Computed values

crystal & symmetry & method & energy of formation [eV per atom] \\
\hline
Y4Rh3In & P4/mmm & DFT (r2SCAN) & -0.7 \\